Within DFT (r2SCAN), Ta at the Σ5 (210)[001] symmetric tilt grain boundary in bcc W (substituting on the most compressed W site, one solute atom per 0.90 nm²) (remark: this method missed its lab check) is found to have an E_seg relative to a substitutional site in bulk W (negative if bound) of 0.31 eV.